DFT results

crystal, symmetry, experiment, method, result
SnGa2MgN4, I-42m, -, Boltzmann equation in the hybrid HSE06, "share of the lattice thermal conductivity that is tunnelling between modes at 300 K by the Boltzmann equation in HSE06 0.21 %; ratio of the best direction's lattice thermal conductivity to the worst's at 300 K by the Boltzmann equation in HSE06 1.04; lattice thermal conductivity in its worst direction at 300 K by the Boltzmann equation in HSE06 69.64 W/(m K); mean width of the phonons, as a share of their frequency, at 300 K by the Boltzmann equation in HSE06 0.40 %; mean lattice thermal conductivity at 300 K by the Boltzmann equation in HSE06 70.65 W/(m K); mean lattice thermal conductivity in HSE06 at 300 K in grains of 20 nm 8.45 W/(m K)"
Cd4SeS3, R3m, -, Boltzmann equation in the hybrid HSE06, "share of the lattice thermal conductivity that is tunnelling between modes at 300 K by the Boltzmann equation in HSE06 2.00 %; ratio of the best direction's lattice thermal conductivity to the worst's at 300 K by the Boltzmann equation in HSE06 1.09; lattice thermal conductivity in its worst direction at 300 K by the Boltzmann equation in HSE06 9.33 W/(m K); mean width of the phonons, as a share of their frequency, in HSE06 at 300 K 1.5 %; mean lattice thermal conductivity at 300 K by the Boltzmann equation in HSE06 9.90 W/(m K)"
GaCdAgTe3, Cm, -, Boltzmann equation in the hybrid HSE06, "share of the lattice thermal conductivity that is tunnelling between modes at 300 K by the Boltzmann equation in HSE06 2.80 %; ratio of the best direction's lattice thermal conductivity to the worst's at 300 K by the Boltzmann equation in HSE06 1.12; lattice thermal conductivity in its worst direction at 300 K by the Boltzmann equation in HSE06 2.13 W/(m K); mean width of the phonons, as a share of their frequency, at 300 K by the Boltzmann equation in HSE06 2.93 %; mean lattice thermal conductivity in HSE06 at 300 K 2.25 W/(m K)"
MgTa2O6, Pbcn, -, Boltzmann equation in the hybrid HSE06, "share of the lattice thermal conductivity that is tunnelling between modes at 300 K by the Boltzmann equation in HSE06 7.62 %; ratio of the best direction's lattice thermal conductivity to the worst's at 300 K by the Boltzmann equation in HSE06 1.79; lattice thermal conductivity in HSE06 at 300 K in the worst direction 4.58 W/(m K); mean width of the phonons, as a share of their frequency, at 300 K by the Boltzmann equation in HSE06 1.49 %; mean lattice thermal conductivity at 300 K by the Boltzmann equation in HSE06 5.97 W/(m K)"
Sn2Cd2As3P, C2, -, Boltzmann equation in the hybrid HSE06, "share of the lattice thermal conductivity that is tunnelling between modes at 300 K by the Boltzmann equation in HSE06 0.63 %; mean width of the phonons, as a share of their frequency, in HSE06 at 300 K 1.3 %"
perovskite lanthanum scandium oxide, -, -, Boltzmann equation in the hybrid HSE06, "share of the lattice thermal conductivity that is tunnelling between modes at 300 K by the Boltzmann equation in HSE06 8.68 %; ratio of the best direction's lattice thermal conductivity to the worst's at 300 K by the Boltzmann equation in HSE06 1.18; lattice thermal conductivity in HSE06 at 300 K in the worst direction 4.57 W/(m K); mean width of the phonons, as a share of their frequency, at 300 K by the Boltzmann equation in HSE06 2.71 %; mean lattice thermal conductivity at 300 K by the Boltzmann equation in HSE06 5.02 W/(m K)"
Ho2SeS2, Immm, -, Boltzmann equation in the hybrid HSE06, "share of the lattice thermal conductivity that is tunnelling between modes at 300 K by the Boltzmann equation in HSE06 1.44 %; ratio of the best direction's lattice thermal conductivity to the worst's at 300 K by the Boltzmann equation in HSE06 1.80; lattice thermal conductivity in its worst direction at 300 K by the Boltzmann equation in HSE06 3.94 W/(m K); mean width of the phonons, as a share of their frequency, at 300 K by the Boltzmann equation in HSE06 1.89 %; mean lattice thermal conductivity in HSE06 at 300 K 5.96 W/(m K)"
ZnBeGe2Sb4, I-42m, -, Boltzmann equation in the hybrid HSE06, "share of the lattice thermal conductivity that is tunnelling between modes at 300 K by the Boltzmann equation in HSE06 0.26 %; mean width of the phonons, as a share of their frequency, at 300 K by the Boltzmann equation in HSE06 0.50 %"
double perovskite MnCoSm2O6, -, -, Boltzmann equation in the hybrid HSE06, "share of the lattice thermal conductivity that is tunnelling between modes at 300 K by the Boltzmann equation in HSE06 6.42 %; mean width of the phonons, as a share of their frequency, at 300 K by the Boltzmann equation in HSE06 2.04 %"
wakefieldite (yttrium vanadate), -, "thermal conductivity 9.6 W/(m K) (zircon, single crystal, along a, 300 K, undoped)", Boltzmann equation in the hybrid HSE06, "share of the lattice thermal conductivity that is tunnelling between modes at 300 K by the Boltzmann equation in HSE06 5.00 %; ratio of the best direction's lattice thermal conductivity to the worst's at 300 K by the Boltzmann equation in HSE06 1.48; lattice thermal conductivity in its worst direction at 300 K by the Boltzmann equation in HSE06 7.68 W/(m K); mean width of the phonons, as a share of their frequency, at 300 K by the Boltzmann equation in HSE06 1.90 %; mean lattice thermal conductivity in HSE06 at 300 K 8.91 W/(m K)"
BaWN3, P21/c, -, Boltzmann equation in the hybrid HSE06, "share of the lattice thermal conductivity that is tunnelling between modes at 300 K by the Boltzmann equation in HSE06 10.00 %; ratio of the best direction's lattice thermal conductivity to the worst's at 300 K by the Boltzmann equation in HSE06 2.01; lattice thermal conductivity in its worst direction at 300 K by the Boltzmann equation in HSE06 1.54 W/(m K); mean width of the phonons, as a share of their frequency, in HSE06 at 300 K 2.2 %; mean lattice thermal conductivity in HSE06 at 300 K 2.48 W/(m K)"
LiNbO3-type zinc tin trioxide, -, -, Boltzmann equation in the hybrid HSE06, "share of the lattice thermal conductivity that is tunnelling between modes at 300 K by the Boltzmann equation in HSE06 5.49 %; ratio of the best direction's lattice thermal conductivity to the worst's at 300 K by the Boltzmann equation in HSE06 1.16; lattice thermal conductivity in its worst direction at 300 K by the Boltzmann equation in HSE06 7.34 W/(m K); mean width of the phonons, as a share of their frequency, at 300 K by the Boltzmann equation in HSE06 2.43 %; mean lattice thermal conductivity in HSE06 at 300 K 7.7 W/(m K)"
MgSc2O4, Fd-3m, -, Boltzmann equation in the hybrid HSE06, "share of the lattice thermal conductivity that is tunnelling between modes at 300 K by the Boltzmann equation in HSE06 2.93 %; ratio of the best direction's lattice thermal conductivity to the worst's at 300 K by the Boltzmann equation in HSE06 1.00; lattice thermal conductivity in HSE06 at 300 K in the worst direction 23.16 W/(m K); mean width of the phonons, as a share of their frequency, at 300 K by the Boltzmann equation in HSE06 1.10 %; mean lattice thermal conductivity at 300 K by the Boltzmann equation in HSE06 23.16 W/(m K)"
MgMnTe2, P-4m2, -, Boltzmann equation in the hybrid HSE06, "share of the lattice thermal conductivity that is tunnelling between modes at 300 K by the Boltzmann equation in HSE06 0.42 %; mean width of the phonons, as a share of their frequency, at 300 K by the Boltzmann equation in HSE06 0.99 %"
InGeO3, P-31m, -, Boltzmann equation in the hybrid HSE06, "share of the lattice thermal conductivity that is tunnelling between modes at 300 K by the Boltzmann equation in HSE06 1.00 %; ratio of the best direction's lattice thermal conductivity to the worst's at 300 K by the Boltzmann equation in HSE06 1.29; lattice thermal conductivity in its worst direction at 300 K by the Boltzmann equation in HSE06 17.05 W/(m K); mean width of the phonons, as a share of their frequency, at 300 K by the Boltzmann equation in HSE06 1.20 %; mean lattice thermal conductivity in HSE06 at 300 K 20.4 W/(m K)"
NiGeO2, P1, -, Boltzmann equation in the hybrid HSE06, "share of the lattice thermal conductivity that is tunnelling between modes at 300 K by the Boltzmann equation in HSE06 7.00 %; mean width of the phonons, as a share of their frequency, at 300 K by the Boltzmann equation in HSE06 3.20 %"
Y6Ca2BaO12, P-6, -, Boltzmann equation in the hybrid HSE06, "share of the lattice thermal conductivity that is tunnelling between modes at 300 K by the Boltzmann equation in HSE06 20.00 %; ratio of the best direction's lattice thermal conductivity to the worst's at 300 K by the Boltzmann equation in HSE06 2.48; lattice thermal conductivity in its worst direction at 300 K by the Boltzmann equation in HSE06 2.02 W/(m K); mean width of the phonons, as a share of their frequency, at 300 K by the Boltzmann equation in HSE06 3.66 %; mean lattice thermal conductivity in HSE06 at 300 K 3.02 W/(m K)"
SnIn2ZnO6, R3, -, Boltzmann equation in the hybrid HSE06, "share of the lattice thermal conductivity that is tunnelling between modes at 300 K by the Boltzmann equation in HSE06 5.24 %; ratio of the best direction's lattice thermal conductivity to the worst's at 300 K by the Boltzmann equation in HSE06 1.09; lattice thermal conductivity in its worst direction at 300 K by the Boltzmann equation in HSE06 5.83 W/(m K); mean width of the phonons, as a share of their frequency, in HSE06 at 300 K 2.2 %; mean lattice thermal conductivity at 300 K by the Boltzmann equation in HSE06 6.20 W/(m K)"